Task: estimate the r²SCAN result for the (100) face of titanium vanadium phosphide TiVP (Pnma) (top layer Ti, then Ti and, on the other side, top layer V, then 2 P).
Answer: average surface energy 2.84 J m-2 and mean direction-averaged surface stress (tensile positive) 1.6 N/m

Q: What does HSE06 give for an interstitial hydrogen atom (H<sub>i</sub>) in celestine (strontium sulfate) (Pnma)?
A: The (+/-) level relative to the valence band maximum is 4.35 eV and the (+/-) level's depth below the conduction band minimum is 3.74 eV.

Q: What does HSE06 give for an interstitial hydrogen atom (H<sub>i</sub>) in platinum triiodide (C2/c)?
A: The (+/0) level relative to the valence band maximum is 0.98 eV and the donor ionization energy (+/0) is 0.02 eV.

Task: estimate the r²SCAN result for Ni in dilute solid solution in barium niobium oxide BaNb<sub>4</sub>O<sub>6</sub> (P4/mmm) (remark: it replaces Nb; with a chemical potential of -0.21 eV for the replaced atom).
Answer: enthalpy of solution from the pure element 2.10 eV

Q: What does r²SCAN give for the (111) face of manganese carbide Mn<sub>23</sub>C<sub>6</sub> (Fm-3m) (top layer 3 Mn, then 3 Mn and 2 C)?
A: The site-projected magnetic moment of the outermost Mn atoms is 3.31 μ_B.

Task: estimate the r²SCAN result for the (021) surface of Mg5Pd6Si (Cmmm) (ending in Pd over Mg).
Answer: electron work function 4.1 eV

Q: What does r2SCAN+rVV10 give for SnS<sub>2</sub>O<sub>6</sub>F<sub>2</sub> (P2<sub>1</sub>/c)?
A: The single-layer electron affinity is 2.25 eV, the overall nucleus-to-nucleus thickness of the 2D sheet is 4.47 Å, the layer-to-layer distance in the crystal is 4.81 Å and the shortest interatomic distance between layers is 2.66 Å.

Q: What does r²SCAN give for the (010) kyanite-type Al<sub>2</sub>GeO<sub>5</sub> surface (top layer Al<sub>2</sub>O<sub>4</sub>, then AlGe<sub>2</sub>O<sub>4</sub>)?
A: The computed energy gap at the surface is 4.70 eV.

Task: estimate the r2SCAN with HSE06 band edges result for antisite silver on the yttrium sublattice (Ag<sub>Y</sub>) in yttrium silver selenide YAgSe<sub>2</sub> (P2<sub>1</sub>2<sub>1</sub>2<sub>1</sub>) (growth conditions giving the lowest defect formation energy) (remark: further charges may be stable).
Answer: defect formation energy ΔH<sub>D</sub>,q (q = -1, E<sub>F</sub> = E<sub>V</sub>) 1.75 eV and defect formation energy ΔH<sub>D</sub>,q (q = -2, E<sub>F</sub> = E<sub>V</sub>) 1.95 eV

Q: What does r2SCAN with HSE06 band edges give for chlorine on the oxygen site (Cl<sub>O</sub>) in calcium peroxide (C2/c) (at the chemical potentials of the host's decomposition phases)?
A: The defect formation energy with E<sub>F</sub> halfway between the VBM and CBM is 2.24 eV.

Task: estimate the r²SCAN result for the (001) face of praseodymium niobium oxide Pr<sub>3</sub>NbO<sub>7</sub> (Cmcm) (top layer 2 O, then PrNb, from the bulk band edges) (remark: 4f levels left out).
Answer: electron affinity (EA) 2.8 eV

Task: estimate the r²SCAN result for the (010) NiSbTe surface (Pmn2<sub>1</sub>) (top layer Ni, then Te and, on the other side, top layer Sb, then Sb).
Answer: average surface energy 0.32 J m-2 and mean direction-averaged surface stress (tensile positive) -0.4 N/m

Task: estimate the r2SCAN+rVV10 with HSE06 band edges result for the selenium vacancy (V<sub>Se</sub>) in cesium actinium zirconium selenide Cs<sub>2</sub>Ac<sub>2</sub>ZrSe<sub>6</sub> (C2/m) (8j, frac. coords. 0.21 0.15 0.69) (remark: further charges may be stable).
Answer: 0–0 transition energy for hole capture starting from charge state +1 1.81 eV, Franck–Condon shift for hole capture at charge +1 0.58 eV, mean phonon energy ħω for hole capture at q = +1 17 meV, lower bound on the HR factor for hole capture at charge +1 33.1, classical activation barrier to radiationless hole capture at a centre of charge +1 0.66 eV and emission peak energy for radiative hole capture in charge state +1 1.23 eV

Q: What does r²SCAN give for the (001) Sr<sub>2</sub>Mn<sub>3</sub>As<sub>2</sub>O<sub>2</sub> surface (I4/mmm) (top layer a half-occupied layer of Sr, then MnO<sub>2</sub>)?
A: The electron work function is 2.4 eV.

Q: What does r²SCAN give for the (10-10) face of strontium aluminum germanide SrAl<sub>2</sub>Ge<sub>2</sub> (P-3m1) (top layer a half-occupied layer of Sr, then AlGe)?
A: The vertical relaxation of surface strontium (negative towards the centre of the slab) is -0.11 Å.

Q: What does HSE06 give for the (10-11) PbSb2O6-type manganese antimonate surface (top layer O, then O and Sb, from the bulk band edges)?
A: The ionization potential is 7.9 eV.